ZrV5Sn2 (P-4m2) by PET-OMat-S (machine-learned potential) => shear modulus (VRH average) 38.67 GPa, Hill-averaged Young's modulus 105.0 GPa, elastic constant C11 204.1 GPa, elastic constant C12 65.05 GPa, elastic constant C13 86.88 GPa, elastic constant C33 223.8 GPa
Sc6Se3Te2O (C2/m) by DFT (PBEsol) => E_f -1.62 eV/atom
InBi (P4/nmm), +2.4% biaxial (001) strain at constant perpendicular cell length by hybrid DFT (HSE06) => lowest zone-centre optic mode frequency (negative when imaginary) 38.65 cm^-1
Pb₅Se₄Te (R3̄m), ε_biax = +1% in the (0001) plane by GFN1-xTB (tight binding) => E_strain 1.499 meV per atom, average of the two in-plane principal stresses (tension taken as positive) 0.879 GPa
Cs₄Br₃I (Cmmm), with the lattice vectors of Fr₄Br₃I by DFT (r2SCAN) => calculated minimum direct energy gap 4.431 eV
CsAlSe₃ (Cc), +1.6% biaxial (001) strain at constant perpendicular cell length by BEEF-vdW => calculated bandgap energy 1.77 eV
CaPb2SnTe4 (P4/mmm) by DFT (r2SCAN) => volume 33.9 Å3/atom
TiPtNi2 (Cmcm) by AM05 => electronic density of states near the Fermi level (within about 0.2 eV) 0.297 states/eV per atom
Cu3Au-type PtCu₃ by hybrid DFT (HSE06) => calculated bandgap energy 0.00 eV; vs lab value: band gap = 0 eV (ordered L1_2, metallic, no gap)
Ga₂Al₃Sb₅ (Imm2) by r2SCAN+rVV10 (remark: doubtful: it includes the strain energy of another functional's geometry) => E_f -0.21 eV/atom
Hf₂SnVO₈ (Cmm2) by hybrid DFT (HSE06) => E_f -2.82 eV/atom
Ba₃SrO₄ (Pm3̄m), under +3% shear between [110] and [001] by ωB97X => calculated minimum direct energy gap 8.370 eV